{"formula": "half-monolayer threefold-hollow O on Mo(110) in a 2×1 arrangement versus amorphous SiO2 with 4.1 surface OH per nm²", "case": "initial uptake of tetrakis(ethylmethylamido)hafnium with no inhibitor, precursor pressure of 10 Pa", "xc": "transition-state theory on optB88-vdW//r²SCAN+rVV10 (no better than guessing on published processes)", "remark": "r2SCAN+rVV10 missed its lab check on sticking probabilities; first steps on ideal surfaces, not a film's selectivity; one patch of a glass that a learned potential made; the slab has a lower form; this approach missed its lab check on selectivity; uptake on O-covered Mo may be too high; uptake on SiO2 may be too high", "log10 of the uptake rate on O-covered Mo over that on SiO2 at 150 °C": 0.0, "log10 of the uptake rate on O-covered Mo over that on SiO2 at 250 °C": 0.0, "log10 of the uptake rate on O-covered Mo over that on SiO2 at 350 °C": 0.0}